DFT results

crystal, case, theory, z(89.75 fs) − z(0) for TiCl [angstrom], z(110.06 fs) − z(0) for TiCl [angstrom], z(132.97 fs) − z(0) for TiCl [angstrom], z(159.8 fs) − z(0) for TiCl [angstrom]
bare TiN(100) modified by 3:1 Cl-for-N replacement (2.8/nm²), "recoil ejection of TiCl from the surface, kick along the outward normal to the group TiCl as a whole with ligands that it shared with its neighbours, which has 1 Ti-N, 3 Ti-Cl and 1 Cl-Ti bonds to the surface and whose Ti lies 0.48 Å below the highest atom, 0.71 nm² cell at 0 K, one trajectory after a recoil of 10.74 eV", r2SCAN molecular dynamics, 3.51, 4.03, 4.52, 5.01